Computed values

rev-vdW-DF2 run on hexagonal bismuth tellurium chloride in P6_3mc finished: volume = 33 Å³/atom
r2SCAN+rVV10 run on La2Rh3 in Cmce finished: volume = 21 Å³/atom